Calculated properties

Q: What does r²SCAN+rVV10 give for the hexagonal SrAg5(0001)/rhombohedral MgPSe3(0001) interface (remark: this method failed a lab check: work of separation)?
A: The work of separation is 0.719 J/m².

Q: What does r²SCAN+rVV10 give for the tetragonal YSi2(001)/orthorhombic Sb2Se3(100) interface?
A: The shortest distance across is 2.32 Å and the interface dipole is -0.335 eV.

Task: estimate the DFT (r2SCAN) result for Al5Cu2Dy (Immm).
Answer: density 5.30 g/cm³, energy above competing phases 17 meV/atom and states at Fermi level 0.27 per eV per atom

Task: estimate the DFT (r2SCAN) result for MgCd2S3 (Cmc21).
Answer: formation energy -1.09 eV/atom